Computed values

gas-phase ion-pair formation e⁻ + Ti(NMe2)2(OH)2 → Ti(NMe2)(OH)2⁺ + NMe2⁻ + e⁻; PBE0-D3(BJ)//ωB97X-D3(BJ) (remark: not checked against measurements); thermochemical threshold Eth(0 K) 9.09 eV
WRh3 (space group P63/mmc), (0001) surface orientation, in-plane transport direction orthogonal to [11-20], no grain boundaries, purely diffuse surface scattering; r²SCAN + a Boltzmann size-effect model (remark: not checked against measurements; its bulk resistivity comes from a calculation that missed its lab check); ρ_film (5 nm, 295 K) 32.1 micro-ohm cm; ρ_film (10 nm, 295 K) 27.7 micro-ohm cm; ρ_film (20 nm, 295 K) 25.3 micro-ohm cm
h-BN-like Ga0.75Sc0.25N with 16.7% Lu substitution on the cation sublattice, layers constrained to be planar, relaxed lattice parameters and positions (zero stress), one Ga28Sc12Lu8N48 SQS, no configurational averaging; r²SCAN+rVV10; Bader charge of Ga (average) 1.65 e; Bader charge of Lu (average) 1.95 e; Bader charge of Sc (average) 1.90 e; Bader charge of N (average) -1.76 e
Si–Ge bond cleavage by aqueous HF2⁻ in Si(OSiH3)(GeH3)2-GeH3 (a cluster model of SiGe beneath its native oxide), 1 M etchant, 3 more waters treated explicitly, associative channel; ωB97M-V/SMD//B3LYP-D4 (remark: this method missed its lab check); relative Gibbs energy of TS4 (2 H transfers, 25 °C, separated reactants taken as zero) 49.0 kJ/mol; relative free energy of the product complex (PC) at 25 °C, with the sum of the isolated reactants set to zero -79.7 kJ/mol
Ir(111) with 1.0 F per nm² on its terrace, etch step *Ir + *F → IrF(g) (the Ir is an adatom, and takes F from the terrace), 1.02 nm² cell; RPBE//r²SCAN+rVV10 (remark: not checked against measurements; its electronic state is in doubt; the open-shell product is less sure); energy to desorb the gaseous product 3.80 eV
Si-O bond breaking by H3PO4(aq) in SiO2 modeled as a Si(OH)3-OSiH3 cluster, 1 M etchant, 3 more waters treated explicitly, associative channel; r²SCAN-D4/SMD//B3LYP-D4 (remark: this method missed its lab check); G(reactant complex) − G(separated reactants) at 25 °C 13.8 kJ/mol; G_rel of the 1st TS (forming Si–O bond, 25 °C, zero at separated reactants) 42.7 kJ/mol; free energy of intermediate 1 (adduct) at 25 °C with respect to the separated reactants 36.9 kJ/mol; Gibbs free energy of the second intermediate (adduct) relative to the separated reactants at 25 °C 65.6 kJ/mol; relative free energy of the product complex (PC) at 25 °C, with the sum of the isolated reactants set to zero 22.9 kJ/mol
free-standing HfO2 slab (parent phase: polar orthorhombic Pca21, orientation: (001), cation layers: 6), polar axis [001], coverage of 4 H2O per 26 Å² on each face, with 1 H⁺ per 26 Å² shifted from the positive face to the negative face; HSE06 on r²SCAN+rVV10 geometries (remark: not checked against measurements; rough, as the bare film leaves this phase); ΔE_ads per cell for H2O on the clean film (negative for exothermic adsorption) -6.901 eV
monoclinic ZrO2 (space group P21/c), Ge on Zr's site next to N on O's site, charge -1, on the O site with 4 Zr at 2.15 to 2.27 Å; r²SCAN (remark: such values missed their lab check, which had only other elements); Zr 3d initial-state CLS (binding-energy scale, perfect-crystal reference) of one atom at a distance of 2.8 Å from the defect centre -0.45 eV; Zr 3d initial-state CLS (binding-energy scale, perfect-crystal reference) of one atom at a distance of 2.9 Å from the defect centre -0.51 eV; Zr 3d initial-state CLS (binding-energy scale, perfect-crystal reference) of one atom at a distance of 3.1 Å from the defect centre -0.15 eV; Zr 3d initial-state CLS (binding-energy scale, perfect-crystal reference) of one atom at a distance of 3.5 Å from the defect centre -0.32 eV; Zr 3d initial-state CLS (binding-energy scale, perfect-crystal reference) of one atom at a distance of 3.9 Å from the defect centre -0.41 eV; Zr 3d initial-state CLS (binding-energy scale, perfect-crystal reference) of one atom at a distance of 4.1 Å from the defect centre -0.32 eV
gaseous GeOI2, name: diiodooxogermanium; PBE0-D3(BJ)//ωB97X-D3(BJ) (remark: not checked against measurements); IP_ad 9.38 eV; AEA 2.75 eV
F adatom on Si-terminated TaSi2(10-12); rev-vdW-DF2 (remark: this method missed its lab check); energy of adsorption (negative = exothermic) -5.09 eV; E_form using HF gas and H2 gas as references -1.20 eV
reaction AlOF2(g) + e⁻ → AlF2(g) + O⁻(g); PBE0-D3(BJ)//ωB97X-D3(BJ) (remark: not checked against measurements); thermochemical threshold Eth(0 K) 3.04 eV
the gas-phase dissociative electron attachment e⁻ + Zn(EtCp)2 → Zn(EtCp)⁻ (as loosely held pieces) + EtCp; r²SCAN-D4//ωB97X-D3(BJ) (remark: not checked against measurements); thermochemical threshold Eth(0 K) 0.64 eV
B3-type AlN with cation-site occupancies of 8.33% Zn and 4.17% V, relaxed lattice parameters and positions (zero stress), one Al42Zn4V2N48 SQS, no configurational averaging; r²SCAN+rVV10; Bader charge of Al (average) 2.49 e; Bader charge of V (average) 2.00 e; Bader charge of Zn (average) 1.07 e; Bader charge of N (average) -2.35 e
gas-phase dissociative electron attachment e⁻ + nPrNH2 → nPr⁻ + NH2, parent molecule: propylamine; PBE0-D3(BJ)//ωB97X-D3(BJ) (remark: not checked against measurements); thermochemical threshold Eth(0 K) 3.68 eV
gas-phase reaction W(OiPr)6 + NH3 → W(NH2)(OiPr)5 + iPrOH; transition-state theory on ωB97M-V//PBE0-D3(BJ) (remark: not checked against measurements; the barrier from the reactants' complex may be much higher); log10(k′/s⁻¹), with k′ the pseudo-first-order rate constant at 100 Pa co-reactant and 200 °C -11.5; log10(k′/s⁻¹), with k′ the pseudo-first-order rate constant at 100 Pa co-reactant and 300 °C -9.1; log10(k′/s⁻¹), with k′ the pseudo-first-order rate constant at 100 Pa co-reactant and 400 °C -7.4
the gas-phase dissociation Ir(O2CH)3⁻ → Ir(O2CH)2⁻ + O2CH; ωB97M-V//ωB97X-D3(BJ) (remark: not checked against measurements; a ground state's spin is unsure); 0 K dissociation energy 3.84 eV